Calculations on Cl⁻ production by DEA to gas-phase IrCl(OH) with Ir(OH) as the neutral fragment with CCSD(T)//ωB97X-D3(BJ) (remark: not checked against measurements) yield a reaction threshold energy from thermochemistry at 0 K of 0.44 eV.
With ωB97M-V//ωB97X-D3(BJ), we obtain for the gas-phase dissociative ionization e⁻ + SiMe3(NEtMe) → SiMe3 + NEtMe⁺ (rearranged) + 2 e⁻ (remark: not checked against measurements) a reaction threshold energy from thermochemistry at 0 K of 9.30 eV.
With r2SCAN-D4//ωB97X-D3(BJ), we obtain for the gas-phase dissociative ionization e⁻ + AlCl(NMe2) → Al(NMe2) + Cl⁺ + 2 e⁻ (remark: not checked against measurements) a reaction threshold energy from thermochemistry at 0 K of 16.66 eV.
Calculations on the gas-phase dissociative electron attachment e⁻ + PMe2(OSiMe3) → PMe(OSiMe3)⁻ + CH3 with B2GP-PLYP-D3(BJ)//ωB97X-D3(BJ) (remark: not checked against measurements) yield a reaction threshold energy from thermochemistry at 0 K of 2.45 eV.
With B2GP-PLYP-D3(BJ)//ωB97X-D3(BJ), we obtain for the gas-phase dissociative electron attachment e⁻ + GeCl2(SMe2) → GeCl2⁻ + Me2S (remark: not checked against measurements) a reaction threshold energy from thermochemistry at 0 K of -0.55 eV.
With ωB97M-V//ωB97X-D3(BJ), we obtain for the gas-phase dissociative ionization e⁻ + RuH2(PF3)2 → RuH(PF3)2⁺ + H + 2 e⁻ (remark: not checked against measurements) a reaction threshold energy from thermochemistry at 0 K of 10.11 eV.
Calculations on the gas-phase dissociative electron attachment e⁻ + AlMe3(AsH3) → AlMe2(AsH3)⁻ + CH3 with CCSD(T)//ωB97X-D3(BJ) (remark: not checked against measurements) yield a reaction threshold energy from thermochemistry at 0 K of 2.74 eV.
Calculations on the gas-phase EI fragmentation TaH₂Cl₂ + e⁻ → [TaHCl₂]⁺ + H + 2e⁻ with B2GP-PLYP-D3(BJ)//ωB97X-D3(BJ) (remark: not checked against measurements) yield a reaction threshold energy from thermochemistry at 0 K of 10.69 eV.
With PBE0-D3(BJ)//ωB97X-D3(BJ), we obtain for electron ionization of gaseous GeH(NH₂)₂ with neutral loss of GeH(NH₂) to leave NH₂⁺ and 2 free electrons (remark: not checked against measurements) a reaction threshold energy from thermochemistry at 0 K of 12.98 eV.
Calculations on the gas-phase dissociative electron attachment e⁻ + ZrOF → ZrF + O⁻ with PBE0-D3(BJ)//ωB97X-D3(BJ) (remark: not checked against measurements; a ground state's spin is unsure) yield a reaction threshold energy from thermochemistry at 0 K of 6.38 eV.
Calculations on the gas-phase dissociative ionization e⁻ + SiFBr2I → SiFBrI⁺ + Br + 2 e⁻ with ωB97M-V//ωB97X-D3(BJ) (remark: not checked against measurements) yield a reaction threshold energy from thermochemistry at 0 K of 11.51 eV.
With ωB97M-V//ωB97X-D3(BJ), we obtain for electron-attachment-induced dissociation of gaseous NiS into S⁻ and a neutral nickel atom (remark: not checked against measurements) a reaction threshold energy from thermochemistry at 0 K of 1.20 eV.
Calculations on electron capture by gaseous Rh(NH₂)(OAc)₂ with loss of OAc and rearrangement of the resulting Rh(NH₂)(OAc)⁻ ion with B2GP-PLYP-D3(BJ)//ωB97X-D3(BJ) (remark: not checked against measurements) yield a reaction threshold energy from thermochemistry at 0 K of 1.56 eV.
With ωB97M-V//ωB97X-D3(BJ), we obtain for the gas-phase dissociative ionization e⁻ + c-C4H2F4 → C4HF4⁺ (SMILES FC1(F)[C]=CC1(F)F) (rearranged) + H + 2 e⁻ (parent molecule: 3,3,4,4-tetrafluorocyclobutene) a reaction threshold energy from thermochemistry at 0 K of 12.56 eV.
With ωB97M-V//ωB97X-D3(BJ), we obtain for the Ir(PF₃)₂⁻ + PF₃ channel of dissociative attachment to Ir(PF₃)₃ in the gas phase (remark: not checked against measurements) a reaction threshold energy from thermochemistry at 0 K of -0.80 eV.
Calculations on the gas-phase dissociative ionization e⁻ + AlEtCl2 → AlEtCl + Cl⁺ + 2 e⁻ with r2SCAN-D4//ωB97X-D3(BJ) (remark: not checked against measurements) yield a reaction threshold energy from thermochemistry at 0 K of 18.04 eV.
Calculations on the reaction TiF₂Cl(g) + e⁻ → TiF₂⁻(g) + Cl(g) with CCSD(T)//ωB97X-D3(BJ) (remark: not checked against measurements) yield a reaction threshold energy from thermochemistry at 0 K of 3.78 eV.
Calculations on the gas-phase ion-pair formation e⁻ + GaCl2(OSiH3) → GaCl2⁻ + SiH3O⁺ (rearranged) + e⁻ with r2SCAN-D4//ωB97X-D3(BJ) (remark: not checked against measurements) yield a reaction threshold energy from thermochemistry at 0 K of 7.61 eV.
With B2GP-PLYP-D3(BJ)//ωB97X-D3(BJ), we obtain for the gas-phase dissociative ionization e⁻ + NiCl2(OH2) → NiCl2⁺ + H2O + 2 e⁻ (remark: not checked against measurements; a ground state's spin is unsure) a reaction threshold energy from thermochemistry at 0 K of 12.23 eV.
Calculations on the gas-phase dissociative electron attachment e⁻ + B(SiCl3)Cl2 → B(SiCl3)Cl + Cl⁻ with r2SCAN-D4//ωB97X-D3(BJ) (remark: not checked against measurements) yield a reaction threshold energy from thermochemistry at 0 K of 1.39 eV.
With CCSD(T)//ωB97X-D3(BJ), we obtain for the TeO(OH)⁻ + OH channel of dissociative attachment to TeO(OH)₂ in the gas phase (remark: not checked against measurements) a reaction threshold energy from thermochemistry at 0 K of 1.57 eV.
With ωB97M-V//ωB97X-D3(BJ), we obtain for the gas-phase dissociative electron attachment e⁻ + iPrCp → C8H10 (SMILES CC(C)C1=CC=C[C]1) + H⁻ (parent molecule: isopropylcyclopentadienyl radical) (remark: not checked against measurements) a reaction threshold energy from thermochemistry at 0 K of 4.12 eV.
Calculations on the gas-phase dissociative ionization e⁻ + Zr(MeCp)Me → ZrMe⁺ + MeCp + 2 e⁻ with ωB97M-V//ωB97X-D3(BJ) (remark: not checked against measurements) yield a reaction threshold energy from thermochemistry at 0 K of 10.63 eV.
With PBE0-D3(BJ)//ωB97X-D3(BJ), we obtain for the reaction SnOBr₂(g) + e⁻ → SnBr₂⁻(g) + O(g) (remark: not checked against measurements) a reaction threshold energy from thermochemistry at 0 K of 0.54 eV.